Calculated properties

| formula | space group | system | theory | remark | result |
|---|---|---|---|---|---|
| an S vacancy with added F near the interface of amorphous HfO2 on monolayer WS2 | - | 1.5 Å into the monolayer WS2 from interface 1 | HSE06+D3(BJ) | one site in one model; shallow levels aren't counted; includes a wider rearrangement of the stack; its depth differs with its charge | stable charge with the Fermi level at the VBM of monolayer WS2 1 e; stable charge with the Fermi level at the CBM of monolayer WS2 -2 e |
| reaction Cu(P(CH3)3)Cp(g) + 1/2 HCOOH(g) → Cu(s) + CpH(g) + P(CH3)3(g) + 1/2 CO2(g) | - | - | r²SCAN+rVV10//rev-vdW-DF2 | this method missed its lab check, putting depositions too far uphill | electronic reaction energy -0.28 eV; reaction free energy with each gas at 1 bar (200 °C) -0.94 eV; reaction free energy with each gas at 1 bar (300 °C) -1.06 eV; reaction free energy with each gas at 1 bar (400 °C) -1.18 eV |
| gaseous TeCl(OSiMe3) | - | name: chloro(trimethylsiloxo)tellurium | binary-encounter-Bethe (BEB) theory on Hartree-Fock orbitals with an ωB97M-V threshold | not checked against measurements | total electron-impact ionization cross section at 10 eV 0.500 Å²; total electron-impact ionization cross section at 12 eV 1.11 Å²; total electron-impact ionization cross section at 15 eV 2.96 Å²; total electron-impact ionization cross section at 20 eV 7.73 Å²; total electron-impact ionization cross section at 30 eV 14.3 Å²; total electron-impact ionization cross section at 50 eV 19.5 Å² |
| a-In-Zn-O (cation ratio In:Zn = 1:3) | - | O atom (bonded to 2 In and 2 Zn; 3.23 Å from the defect) at an O vacancy (charge 0; the missing O was bonded to 1 In and 3 Zn; nearest metals In at 1.7 Å, Zn at 1.8 Å, Zn at 2.1 Å, Zn at 2.5 Å and In at 3.3 Å) | DFT-r2SCAN | not checked against measurements; a learned potential made the glass; it may ionize in a larger cell; with the core hole its sign may differ | initial-state O 1s binding-energy shift (relative to its element's mean in the defect-free film) 0.03 eV; initial-state O 1s binding-energy shift (relative to the same atom without the defect) -0.13 eV |
| reaction Rh(EtCp)(chd)* → Rh(chd)* + (EtCp)* on Rh(211) precovered with 7.9 NH per nm² | - | 1.78 nm² cell, chd: 1,3-cyclohexadiene | harmonic transition-state theory on r²SCAN+rVV10//rev-vdW-DF2 | the same calculation in rev-vdW-DF2 missed its lab check on clean surfaces' barriers; only an estimate, as no saddle converged; the slab's lower magnetic state isn't used; may be too fast, as any rise to the separated fragments isn't counted | log10 of the forward rate constant in s⁻¹ (200 °C) -3.1; log10 of the forward rate constant in s⁻¹ (300 °C) -0.5; log10 of the forward rate constant in s⁻¹ (400 °C) 1.3; log10 of the reaction probability per collision from the gas (300 °C, if the layer doesn't block it) -6.6 |
| amorphous Si₃N₄ with one added V atom | - | cell average, taking the minimum-energy configuration from each cell | r²SCAN+rVV10 on r²SCAN geometries | not checked against measurements; a learned potential made the glass; the guest binds to a flaw of the glass in some cells; charge or spin leaves the guest in some cells; inside a band | transition level above valence band (+4/+3) -0.78 eV |
| hydroxylated monoclinic HfO2(-111), with 2.3 terminal OH and 2.3 bridging OH per nm² | - | surface Hf atom (bonded to 6 O, and to O of the adsorbate; 1.6 Å below the adsorbate-free surface's top heavy atom; one of 2 alike) beside the adsorbed product of the step O-Si(OEt)3* + H2O → O-Si(OH)(OEt)2* + EtOH (earlier: Si(OEt)4 binds at O-H and loses OEt as EtOH), coverage 0.76 per nm² | r²SCAN ΔSCF on r²SCAN+rVV10 geometries | its lab check passed, but had no case like this; the product may have lower forms; less sure for a transition metal in a compound | core-level Hf 4f7/2 binding-energy shift (relative to the substrate's own line) 0.19 eV; initial-state part of the Hf 4f7/2 shift (relative to the substrate's own line) 0.05 eV; final-state (screening) part of the Hf 4f7/2 shift (relative to the substrate's own line) 0.14 eV |
| IGZO | R3m | Li incorporated on the Ga sublattice (Li_Ga), modeled as ordered, charge state q = -2 | PBEsol (partly with r²SCAN force constants) + T-matrix | not checked against measurements; the defect's scattering is probably a little low; a charged defect's resonance can depend on the cell's size; the real, disordered material conducts heat much less well | lowest resonant phonon-scattering frequency (sharp or broad, from the scattering phase shifts) 2.2 THz |
| V_O near the a-Hf₀.₅Zr₀.₅O₂/a-SiO₂ interface | - | 1.2 Å into the amorphous Hf0.5Zr0.5O2 from interface 1, total charge 0, reaction: the O vacancy + H2 → 2 H on its cations | DFT-r2SCAN | one path at one site in one model; the H2 is bound to the site; the start differs between HSE06 and r2SCAN; not checked against measurements | energy of the initial state relative to the neutral site alone and H2 in the gas 0.49 eV |
| freestanding (110)-oriented rutile SnO₂ (P42/mnm) film 6 cation layers thick | - | (2×1) slab cell, clean, 2 N-for-O substitution and 1 V_O per 43 Å² surface unit cell, dopants in the subsurface cation layer (second from the surface) | r²SCAN on r²SCAN+rVV10 geometries | the same calculation in r2SCAN+rVV10 missed its lab check | segregation energy from the film's middle (negative if favorable) -0.134 eV per N |
| Zn/Zr co-substituted wurtzite AlN with cation-site fractions of 16.7% Zn and 16.7% Zr | - | (0001) film with εxx = εyy = -2% in the film plane, one Al₃₂Zn₈Zr₈N₄₈ SQS supercell, all dipoles reversed together via the layered hexagonal structure | r²SCAN+rVV10 | this method missed its lab check; real films switch at far lower fields | intrinsic coercive field from the path's steepest slope (forward) 37.0 MV/cm; intrinsic coercive field from the path's steepest slope (backward) 36.8 MV/cm |
| clean (110) surface of InP | - | reaction Ti(NMe2)4 → Ti(NMe2)3* + NMe2* (dissociative adsorption), in-plane supercell area 1.47 nm² | HSE06-D3(BJ)//r²SCAN+rVV10 | r2SCAN+rVV10 missed its lab check on barriers; a higher saddle may lie on the way; the saddle covers only a later part of the step; the saddle may be that of another motion | activation barrier (from the adsorbed state) 0.49 eV; transition-state energy (relative to the separated reactants) -1.26 eV; overall barrier (largest rise from any state to a later one) 0.49 eV |
| nitrided 4H-SiC/SiO₂ stack with (0001) and (000-1) interfaces | - | C atom (bonded to 4 Si at 1.81 to 1.90 Å; 2.6 Å from the defect's centre; 4.0 Å into the 4H-SiC from the interface at the Si face (0001) of 4H-SiC) at interstitial H (charge +1; 2.0 Å into the 4H-SiC from the interface at the Si face (0001) of 4H-SiC) in a stack | PBEsol ΔSCF on HSE06 geometries | atoms' shifts narrowly missed their lab check; one small model of the interface | core-level C 1s binding-energy shift (relative to the mean line inside the 4H-SiC without the defect) 0.44 eV; initial-state part of the C 1s shift (relative to the mean line inside the 4H-SiC without the defect) 0.46 eV; final-state (screening) part of the C 1s shift (relative to the mean line inside the 4H-SiC without the defect) -0.02 eV |
| CdTe | F-43m | in shear on (110) along [001], other stresses relaxed | HSE06 on r²SCAN geometries | the same calculation in r2SCAN missed its lab check | ideal shear strength (estimated at r2SCAN's peak strain) 5.47 GPa |
| a-Ga₂O₃ | - | O atom (neighbours Ga at 1.83 Å (which has 5 O), Ga at 1.89 Å (4 O), Ga at 1.94 Å (5 O); 3.16 Å from the defect) at an O vacancy holding one H (charge +1; as H on metal; the missing O was bonded to 3 Ga; nearest metals Ga at 1.7 Å, Ga at 2.1 Å, Ga at 2.3 Å, Ga at 3.3 Å and Ga at 3.3 Å) | HSE06 ΔSCF on r²SCAN geometries | not checked against measurements; a learned potential made the glass; without the cell's charged background, about 0.2 eV higher per unit of positive charge | core-level O 1s binding-energy shift (relative to its element's mean in the defect-free film) -0.31 eV |
| the gas-phase protolysis Hf(N(CH3)2)4 + N2H4 → Hf(N(CH3)2)3(NH2NH) + HN(CH3)2 | - | - | transition-state theory with Eckart tunneling on r²SCAN-D4//ωB97X-D3(BJ) | the same calculation in ωB97M-V missed its lab check on rates; overstated, as the saddle lies below the reactants | log10 of the rate constant in cm³ molecule⁻¹ s⁻¹ (100 °C, high-pressure limit) -12.5; log10 of the rate constant in cm³ molecule⁻¹ s⁻¹ (200 °C, high-pressure limit) -13.1; log10 of the rate constant in cm³ molecule⁻¹ s⁻¹ (300 °C, high-pressure limit) -13.4; log10 of the rate constant in cm³ molecule⁻¹ s⁻¹ (400 °C, high-pressure limit) -13.6 |
| homogeneous gas reaction MoCl₄ + SiHCl → Mo(SiHCl₂)Cl₃ (bond insertion) | - | - | r²SCAN-D4//ωB97X-D3(BJ) | the same calculation in ωB97M-V missed its lab check on transition metals' reaction enthalpies | reaction enthalpy at 298 K -218.2 kJ/mol |
| TaN(001)/a-Al₂O₃/TaN(001) MIM structure | - | O atom (bonded to 4 Al at 1.78 to 2.16 Å; 5.2 Å into the amorphous Al2O3 from the electrode's outer plane) in a stack | LAK ΔSCF on r²SCAN geometries | atoms' shifts narrowly missed their lab check; one small model of the interface; the stack has a lower, rebuilt form; the shift's zero is unsure by a few tenths of an eV | core-level O 1s binding-energy shift (relative to the mean line 3 to 5.5 Å from the metal in the amorphous Al2O3) 0.56 eV |
| amorphous Al2O3 on amorphous InGaZn4O7 | - | N on O's site with added H (charge +5; spin moment 1 μB; 1.1 Å into the amorphous InGaZn4O7 from the interface; nearest its centre are O at 0.9 Å, H at 1.3 Å and N at 1.3 Å) in a stack | PBEsol on HSE06 geometries | atoms' shifts narrowly missed their lab check; one small model of the interface; includes a wider rearrangement of the stack; atoms move off their sites | initial-state Zn 2p binding-energy shift caused by the defect (one atom 3.3 Å from the defect's centre) 1.08 eV; initial-state O 1s binding-energy shift caused by the defect (one atom 3.3 Å from the defect's centre) 0.76 eV; initial-state O 1s binding-energy shift caused by the defect (one atom 3.4 Å from the defect's centre) 0.14 eV; initial-state Al 2p binding-energy shift caused by the defect (one atom 3.5 Å from the defect's centre) 1.06 eV; initial-state Al 2p binding-energy shift caused by the defect (one atom 3.6 Å from the defect's centre) 0.97 eV; initial-state Al 2p binding-energy shift caused by the defect (one atom 3.7 Å from the defect's centre) 0.79 eV |
| a-SiC:H with 42 at.% H (modeled as Si₄₀C₄₄H₆₀) | - | reaction Si-Si + H2S → Si-SH + H-Si of one molecule with one Si-Si bond, at the bond with the lowest-energy activated complex found | r²SCAN+rVV10 | barely checked against measurements; the glass is a bond-switching model; probably about 0.2 eV too low, to judge by coupled cluster on molecules | activation barrier (from the molecule's lowest state beside the bond) 1.18 eV |
| MgZnO2 (Pmc21) with In on 3.12% of the Zn sites (6.6×10²⁰ cm⁻³) | - | ordered alloy, periodic array of neutral dopants, at the undoped r2SCAN lattice, no spin-orbit coupling | DFT-r2SCAN | the same calculation in HSE06 missed its lab check | Fermi level above the valence band edge 3.231 eV; rise of the absorption edge 0.580 eV; optical effective mass of the electrons 0.456 m_e; unscreened plasma energy 1.41 eV |
| rock-salt MgO with 4 B for Mg and 2 Mg vacancies in 16 formula units | - | lowest arrangement found, stress-free, space group Cm, pseudocubic axes a ≤ b ≤ c, single domain at 0 K and fixed strain | DFT (LDA) | the same calculation in r2SCAN+rVV10 missed its lab check; the rock-salt cell is partly reconstructed; r2SCAN+rVV10 misses the rise in permittivity seen in real (Be,Mg)O films | mean static permittivity 7.44; static permittivity along a 7.34; static permittivity along b 7.34; static permittivity along c 7.63 |
| one K atom on free-standing monolayer 1T-PtSe2 with one Pt vacancy | - | - | RPBE on r²SCAN+rVV10 geometries | not checked against measurements | barrier to pass through the sheet from where it lands (from above) 1.11 eV; barrier to pass through the sheet from where it lands (from below) 1.25 eV |
| H-covered GaN(0001̄) surface | - | reaction GaCl(g) + H* → GaHCl* (insertion in a surface bond) at a surface N atom, H adatoms at 0.75 per surface atom, 1.05 nm² cell | rev-vdW-DF2//r²SCAN+rVV10 | not checked against measurements | adsorption energy before reaction (negative if bound) -1.31 eV; reaction energy (from the separated reactants to the product) -0.57 eV |